DFT results

## Ni3MgB (Pm-3m)
DFT (r2SCAN) results
states at the Fermi level: 0.63 per eV per atom

## K2Sc2Bi2S (I4/mmm)
r2SCAN+rVV10 results
states at the Fermi level: 0.18 per eV per atom

## Pa3PbRb4O12 (Im-3m)
DFT (r2SCAN) results
states at the Fermi level: 0.51 per eV per atom

## calcium subnitride (P-3m1)
r2SCAN+rVV10 results
states at the Fermi level: 0.25 per eV per atom

## Al2MgBa6 (Immm)
DFT (r2SCAN) results
states at the Fermi level: 0.72 per eV per atom

## AlNbB4 (P6/mmm)
DFT (r2SCAN) results
states at the Fermi level: 0.12 per eV per atom

## CuNi4La2As3 (P-4m2)
DFT (r2SCAN) results
states at the Fermi level: 0.48 per eV per atom

## MgMn2FeC (P4/mmm)
DFT (r2SCAN) results
states at the Fermi level: 0.49 per eV per atom

## Bi2Pd4Ba (I4/mcm)
DFT (r2SCAN) results
states at the Fermi level: 0.56 per eV per atom

## TaHfC (Pnma)
DFT (r2SCAN) results
states at the Fermi level: 0.46 per eV per atom

## CuIrNiBa (R3m)
DFT (r2SCAN) results
states at the Fermi level: 0.42 per eV per atom

## SnZnPdRh (I-4m2)
DFT (r2SCAN) results
states at the Fermi level: 0.38 per eV per atom

## Rh4YB4 (P4_2/nmc)
DFT (r2SCAN) results
states at the Fermi level: 0.47 per eV per atom

## Fe4TaZr3 (P4/mmm)
DFT (r2SCAN) results
states at the Fermi level: 0.49 per eV per atom

## AlPdIrHf (F-43m)
DFT (r2SCAN) results
states at the Fermi level: 0.50 per eV per atom

## NpPaRb2Te4 (P2/m)
r2SCAN+rVV10 results
states at the Fermi level: 0.27 per eV per atom

## SnY2Ge2 (P4/mbm)
DFT (r2SCAN) results
states at the Fermi level: 0.38 per eV per atom

## SnZnHf4N2 (P-6m2)
DFT (r2SCAN) results
states at the Fermi level: 0.28 per eV per atom

## AlTiPt2 (C2/m)
DFT (r2SCAN) results
states at the Fermi level: 0.35 per eV per atom

## NbHfAs2Te2 (Imm2)
DFT (r2SCAN) results
states at the Fermi level: 0.38 per eV per atom

## SnRh3CaSi (P-6m2)
DFT (r2SCAN) results
states at the Fermi level: 0.31 per eV per atom

## RhMgSc (Pnma)
DFT (r2SCAN) results
states at the Fermi level: 0.56 per eV per atom

## PtPdSrBa (Amm2)
DFT (r2SCAN) results
states at the Fermi level: 0.094 per eV per atom

## Y6Ba13F43 (R3)
DFT (r2SCAN) results
states at the Fermi level: 0.20 per eV per atom